Calculated properties

Compound & Symmetry & Case & Method & Result \\
\hline
Ba2TiSnO6 & Fm-3m & (110) surface & r2SCAN meta-GGA & surface energy per unit area 1.3 J m-2 \\
Ti2ON (0001) surface & P6_3/mmc, #194 & - & the study of adsorption in HSE06 (starting from r²SCAN's structures) & H adsorption energy (HSE06) -1.29 eV \\
TaMo2Ga2B4 & Immm, #71 & - & r2SCAN meta-GGA & G 165 GPa; tensile modulus 407 GPa \\
vacancy-ordered double perovskite K2TiCl6 & Fm-3m, #225 & - & HSE06 hybrid DFT & calculated minimum direct band gap 3.41 eV \\
Lu7Pt16Cu7BeAl & Imm2, #44 & - & r2SCAN meta-GGA & enthalpy of formation -0.9 eV atom⁻¹ \\
Ac2O2Te (103) surface & I4/mmm, #139 & - & r²SCAN+rVV10 & surface energy per unit area 0.8 J m-2 \\
TaO(PO4) & Pnma, #62 & - & r2SCAN meta-GGA & B0 73 GPa \\
Ta5W17GeSb & P4mm, #99 & - & r2SCAN meta-GGA & G 112 GPa; tensile modulus 297 GPa \\
CuPtO2 & Pmna, #53 & - & r2SCAN meta-GGA & net spin moment 0.0 Bohr magnetons per atom \\
Ti2(CN2)N2 & I4/mmm, #139 & - & r2SCAN meta-GGA & mass density 2.55 g/cc; cohesive energy of the solid 6.20 eV atom⁻¹ \\
Na2Li3Fe5O10 & Pna2_1, #33 & - & r²SCAN+U+rVV10 & mass density 3.54 g/cc; energy above the convex hull of competing phases 38 meV atom⁻¹ \\
ZnIn5Al3SnN10 & P1, #1 & - & r2SCAN meta-GGA & net spin moment 0.0 Bohr magnetons per atom \\
Zn2PI & I-42d & (101) surface & r2SCAN meta-GGA & ionization potential (semilocal DFT) 5.66 eV; semi-local DFT electron affinity (EA) 3.27 eV \\
Mg2HgZnSe4 & I-42m, #121 & - & G0W0 with spin-orbit coupling & calculated energy gap 2.4 eV \\
HfTiRh2 (312) surface & I4/mmm, #139 & - & r2SCAN meta-GGA & surface energy per unit area 1.9 J m-2 \\
Pt2FeAl & Pmmn, #59 & - & r2SCAN meta-GGA & enthalpy of formation -0.7 eV atom⁻¹ \\
FeSi-type RuSi & P2_13, #198 & - & the study of doping limits (r²SCAN, against HSE06's band edges) & p-type pinning level E_pin − E_VBM -1.19 eV; n-type doping limit below the conduction band minimum -0.30 eV \\
Lu2UTiO8 & I-4, #82 & - & HSE06 hybrid DFT & calculated energy gap 3.8 eV \\
Cu3AsSe2S2 & C2, #5 & - & HSE06 hybrid DFT & calculated energy gap 0.8 eV \\
Ag4Au2In3Ga3O12 & C2/m, #12 & - & HSE06 hybrid DFT & calculated energy gap 1.4 eV \\
BeInAlSiN4 & Pc, #7 & - & r2SCAN meta-GGA & mass density 4.69 g/cc; energy above the convex hull of competing phases 55 meV atom⁻¹; cohesive energy of the solid 5.28 eV atom⁻¹ \\
CsCuAl2S4 & Ima2, #46 & - & r2SCAN meta-GGA & enthalpy of formation -1.2 eV atom⁻¹ \\
LuInS2 & R-3m, #166 & neutral vacant sulfur site (Va_S) & r²SCAN+rVV10 & change in net magnetic moment per vacancy 0.00 μ_B \\
anti-Ruddlesden-Popper Sr4P2O (103) surface & I4/mmm, #139 & - & r2SCAN meta-GGA & surface energy per unit area 0.7 J m-2 \\
Mn5Fe2 & C2/c, #15 & - & r2SCAN meta-GGA & B0 92 GPa \\
Mg(BF4)F & C2/c & - & r²SCAN+rVV10 & net spin moment 0.0 Bohr magnetons per atom \\
Ti10BSb6 & P-31m, #162 & - & r2SCAN meta-GGA & enthalpy of formation -0.6 eV atom⁻¹ \\
Mg4P2IBr & I-42m, #121 & - & r²SCAN+rVV10 & B0 38 GPa \\
Mg5Al2Te8 & I-4m2 & - & HSE06 hybrid DFT & calculated minimum direct band gap 2.29 eV; calculated fundamental gap including spin–orbit effects 2.06 eV \\
Pt5Ga3 (130) surface & Cmmm, #65 & - & r2SCAN meta-GGA & WF 4.7 eV \\
AlCrO3 & R32, #155 & - & HSE06 hybrid DFT & calculated minimum direct band gap 5.13 eV \\
NbIrSn (110) surface & F-43m, #216 & - & r2SCAN meta-GGA & surface energy per unit area 2.2 J m-2 \\